DFT results

[GW (G0W0 from r2SCAN)] AlN: computed energy band gap = 6.41 eV; vs lab value: band gap 6.2 eV (wurtzite, 298 K)